Simulation summary

Calculations on the (1 0 1) face of Cu$_6$ZnAl$_3$ intermetallic [#11] with the study of adsorption in HSE06 (starting from r2SCAN's structures) yield a DFT-HSE06 adsorption energy of atomic chlorine of -0.632 eV.
With the study of adsorption in HSE06 (starting from r2SCAN's structures), we obtain for the (1 2 1) face of orthorhombic dimolybdenum carbide a DFT-HSE06 adsorption energy of atomic chlorine of -2.03 eV.
Calculations on the (1 1 $\bar{3}$) face of SrPt$_2$Al$_3$ intermetallic [#12] with the study of adsorption in HSE06 (starting from r2SCAN's structures) yield a DFT-HSE06 adsorption energy of atomic chlorine of -1.91 eV, a HSE06 adsorption energy of OH of -1.79 eV and a difference in adsorption energy (Cl minus OH) at the HSE06 level of -0.122 eV.